We ran DFT-r2SCAN on Co substituting for Rh at the Σ5 (310)[001] symmetric tilt grain boundary in RhAl with the CsCl structure (substituting for Rh 1.3 Å from the boundary plane, one solute atom per 0.84 nm²) (remark: not checked against measurements) and found that its impurity segregation energy with respect to a substitutional lattice site in bulk RhAl (negative if bound) is -0.14 eV.